Computed values

[r²SCAN] amorphous Ga-Zn oxide (Ga:Zn = 1:5), Zn atom (bonded to 4 O; 3.72 Å from the defect) at an O vacancy holding two H (charge +2; as one H on metal and a hydroxyl; the missing O was bonded to 4 Zn; nearest metals Zn at 2.1 Å, Zn at 2.2 Å, Zn at 2.3 Å, Zn at 2.8 Å and Zn at 3.7 Å) (remark: such values missed their lab check; a learned potential made the glass): ⁶⁷Zn C_Q = 20.8 MHz, η_Q = 0.73
[TASK on r2SCAN geometries] InN (P6_3mc), I1-type BSF on (0001), 3% compressive strain normal to the plane, including the work done against the constant normal stress, periodic repeat of 47 Å (remark: not checked against measurements): calculated band gap reduction = 0.032 eV, ΔE_v relative to the perfect crystal = 0.008 eV, CBM shift relative to the perfect crystal = -0.024 eV
[transition-state theory on rev-vdW-DF2//r2SCAN+rVV10 (no better than guessing on published processes)] bare NiAl(110) versus amorphous HfO2 with 6.7 OH per nm², initial uptake of tetrakis(dimethylamido)hafnium with no inhibitor, precursor gas at 10 Pa (remark: this method missed its lab check on sticking probabilities; first steps on ideal surfaces, not a film's selectivity; one patch of a glass that a learned potential made; this approach missed its lab check on selectivity; uptake on NiAl(110) may be too high): decades of uptake selectivity, NiAl(110) over HfO2, at 150 °C = 0.0, decades of uptake selectivity, NiAl(110) over HfO2, at 250 °C = -0.1, decades of uptake selectivity, NiAl(110) over HfO2, at 350 °C = -1.1
[ωB97M-V/SMD//B3LYP-D4] aqueous cleavage of the Si-H bond of SiH(SiH3)2-H (a cluster model of silicon) by acid hydrolysis with H3O⁺, reactants plus 3 explicit H2O, etchant conc. 1 M, direct non-adduct route (remark: this method missed its lab check; probably too high, as the hydronium must stay beside the bond): contribution of the gas-phase electronic energy to Δ‡G at T = 25 °C = 66.9 kJ mol⁻¹, continuum solvation contribution to the Gibbs energy of activation at 25 °C = 13.6 kJ mol⁻¹, zero-point energy contribution to the Gibbs free energy of activation at 25 °C = 3.6 kJ mol⁻¹, thermal contribution to the activation enthalpy (excluding zero-point energy) at 25 °C = -3.0 kJ mol⁻¹, entropic barrier −TΔS‡ at 25 °C = 57.8 kJ mol⁻¹